* freestanding polar orthorhombic (Pmn2_1) HfO2 (011) slab with 5 cation layers, indexed using lattice parameters 3.4, 5.1 and 3.8 Å, applied biaxial strain of +1.5%, nothing adsorbed: r2SCAN+rVV10 (remark: not checked against measurements) mean bond length of O bound to 2 cations (at the polarization's negative face) 2.03 Å, mean Bader charge of O bound to 2 cations (at the polarization's negative face) -1.30 e, mean bond length of O bound to 3 cations (at the polarization's negative face) 2.18 Å, mean Bader charge of O bound to 3 cations (at the polarization's negative face) -1.34 e, mean bond length of O bound to 4 cations (at the polarization's negative face) 2.20 Å, mean Bader charge of O bound to 4 cations (at the polarization's negative face) -1.33 e